Calculations on Au2La3Rh7 (R-3m, rhombohedral) with DFT (r2SCAN) yield a reflectivity (450 nm) of 54 %, a reflectivity (550 nm) of 58 %, a reflectivity (633 nm) of 62 % and a reflectivity (650 nm) of 63 %.
Calculations on CrLi2O4V (C2/m, monoclinic) with r2SCAN+U yield a saturation magnetization of 0.16 T.
Calculations on IrLi4O6Tc (C2, monoclinic) with DFT (r2SCAN) yield a depth of the other spin channel's band edge below the valence band maximum of 0.32 eV and a width of the fully spin-polarized energy window above the CBM of 0.41 eV.
With DFT (r2SCAN), we obtain for hexagonal Laves phase Cr2Ta an ωp of 3.18 eV, an RMS Fermi velocity of 2.62 ×10⁵ m/s, a ρλ of 13.6 ×10⁻¹⁶ Ω m², a lowest plasma frequency ωp of 3.08 eV, a maximum plasma frequency of 3.35 eV and a best-axis ρλ of 11.0 ×10⁻¹⁶ Ω m².
Calculations on As3Ca2Rh4Sc (P-4m2, tetragonal) with DFT (r2SCAN) yield a first-neighbor distance r(Rh–As) of 2.40 Å, a first-neighbor distance r(Sc–Rh) of 2.61 Å and a first-neighbor distance r(Ca–As) of 3.09 Å.
With r2SCAN+U, we obtain for Cu2Fe2O13Sr2Y4 (C2/c, monoclinic) an average Bader charge of Sr of 1.62 e, an average Bader charge of Y of 2.22 e, an average Bader charge of Cu of 1.12 e, an average Bader charge of Fe of 1.78 e and an average Bader charge of O of -1.38 e.
With DFT (r2SCAN), we obtain for Ba2LaOsO6 (C2/m) a me* of 0.94 m₀.
With r2SCAN+U, we obtain for Ni4O9P2 (P2_1/c, monoclinic) a formation enthalpy of -1.86 eV/atom.